Computed values

Formula	Space group	Functional	Remark	Energy of mixing from Sn3GeTe4 and Sn3GeSe4 in the R3m structure [meV/atom]
Sn3GeTeSe3	Cm	WC	doubtful: it includes the strain energy of another functional's geometry	15.80